Calculated properties

Calculations on a Ta adatom on bare GaAs(110) (not restricted to non-reactive adsorption) with PBEsol (remark: the same calculation in r2SCAN+rVV10 missed its lab check; it reacts with the surface, and a lower structure may well be missing) yield an atomic binding energy to the surface, referenced to the atom in vacuum (positive if bound) of 6.01 eV.

With PBEsol, we obtain for an isolated Pt adatom on clean, distorted cubic TaN(100) (non-reacted adsorption configuration) (remark: the same calculation in r2SCAN+rVV10 missed its lab check; the program warned about an electronic state; a soft, vacancy-free slab, unlike the real crystal) an atomic binding energy to the surface, referenced to the atom in vacuum (positive if bound) of 5.16 eV.

Calculations on a single Pt atom adsorbed on W(110) (non-reacted adsorption configuration) with r²SCAN+rVV10 (remark: this method missed its lab check) yield an atomic binding energy to the surface, referenced to the atom in vacuum (positive if bound) of 6.88 eV.

Calculations on a single Ru adatom on Si(100)-(2×1), with one NH2 and one H on each dimer, and every NH2 on the same side of the row (including any reaction with the surface) with r²SCAN+rVV10 (remark: this method missed its lab check; may include a change of the surface itself; an atom lies within the surface; it reacts with the surface, and a lower structure may well be missing) yield an atomic binding energy to the surface, referenced to the atom in vacuum (positive if bound) of 5.02 eV.

With r²SCAN+rVV10, we obtain for a single W adatom on one-layer MoSe₂ (non-reacted adsorption configuration) (remark: this method missed its lab check; rests on an intact structure that is metastable against reacting with the surface) an atomic binding energy to the surface, referenced to the atom in vacuum (positive if bound) of 1.58 eV.

Calculations on a single Pt adatom on a free monolayer of MoS2, with one top S in 16 missing (non-reacted adsorption configuration) with r²SCAN+rVV10 (remark: this method missed its lab check) yield an atomic binding energy to the surface, referenced to the atom in vacuum (positive if bound) of 5.81 eV.

Calculations on a single Ir adatom on monolayer WS2 (unreacted with the surface) with rev-vdW-DF2 (remark: the same calculation in r2SCAN+rVV10 missed its lab check) yield an atomic binding energy to the surface, referenced to the atom in vacuum (positive if bound) of 3.09 eV.

Calculations on a Sn adatom on bare GaN(101̄0) (non-reacted adsorption configuration) with r²SCAN+rVV10 (remark: this method missed its lab check) yield an atomic binding energy to the surface, referenced to the atom in vacuum (positive if bound) of 2.84 eV.

With r²SCAN+rVV10, we obtain for a single Pt atom adsorbed on Ti(0001) (non-reacted adsorption configuration) (remark: this method missed its lab check; the slab's magnetism may be an artefact) an atomic binding energy to the surface, referenced to the atom in vacuum (positive if bound) of 7.20 eV.

Calculations on a single Ir adatom on α-cristobalite SiO2(101) with 4.9 Si-CH3 per nm² (non-reacted adsorption configuration) with HSE06+D3(BJ)//r²SCAN+rVV10 (remark: the same calculation in r2SCAN+rVV10 missed its lab check; rests on an intact structure that is metastable against reacting with the surface) yield an atomic binding energy to the surface, referenced to the atom in vacuum (positive if bound) of 0.57 eV.

With PBEsol, we obtain for a single Cu adatom on monolayer WSe2 (unreacted with the surface) (remark: the same calculation in r2SCAN+rVV10 missed its lab check) an atomic binding energy to the surface, referenced to the atom in vacuum (positive if bound) of 1.38 eV.

With RPBE, we obtain for a single Pt atom adsorbed on the bare (001) surface of W₂N in the tetragonal β-Mo₂N structure (non-reacted adsorption configuration) (remark: the same calculation in r2SCAN+rVV10 missed its lab check; the surface is metastable, as it has a lower form) an atomic binding energy to the surface, referenced to the atom in vacuum (positive if bound) of 5.54 eV.